1. monoclinic BeCd3S2Te2 (space group Cm, No. 8): r2SCAN (remark: doubtful) orientationally averaged effective hole mass (harmonic average) 0.320 m₀
2. tetragonal BaEu4Li (space group P4/mmm, No. 123): PBEsol calculated density 5.446 g cm⁻³, mean NN distance 3.596 Å, unit-cell edge length a 3.915 Å, lattice parameter c 14.96 Å, mean bond length between the Li site and its 12 nearest neighbours 3.570 Å
3. tetragonal Al2BP3 (space group I-4m2, No. 119), shear strain of +2.25% between the [110] and [001] directions: DD-RSH-CAM theoretical direct gap Eg,dir 1.891 eV
4. CaIrAs (space group P-6m2): PBEsol ΔHf -0.7 eV atom⁻¹